DFT results

crystal	system	functional	remark	¹⁷O isotropic hfcc [MHz]	smallest-magnitude ¹⁷O A-tensor principal component [MHz]	principal value of A(¹⁷O) with the second-largest magnitude [MHz]	¹⁷O hyperfine principal value (largest in magnitude) [MHz]
amorphous InGaZnO4 of low density (4.75 g/cm³)	O atom (neighbours Ga at 1.82 Å (which has 4 O), Zn at 1.90 Å (4 O), In at 2.10 Å (4 O); 3.04 Å from the defect) at an O vacancy (charge +1; the missing O was bonded to 1 In and 1 Ga; nearest metals Ga at 1.9 Å, In at 1.9 Å, In at 3.2 Å, Zn at 3.5 Å and Zn at 3.9 Å)	LAK on r2SCAN geometries	not checked against measurements; a learned potential made the glass; this form is never the stable one in HSE06	-38.7	-25.5	-25.7	-64.8